DFT results

Ba4Nb2O9 in P321 was studied in DFT-r2SCAN, where its bulk modulus equals 80 GPa.
LaIr2B2C in I4/mmm was studied in DFT-PBEsol, where its bulk modulus equals 233 GPa.
tetragonal FeIrSb₂Ti₂ in I4̄2d was studied in DFT-r2SCAN, where its bulk modulus equals 135 GPa.
Within DFT-r2SCAN, cubic B₆Co₂₀Ga₃ in Fm3̄m is found to have a bulk modulus of 220 GPa.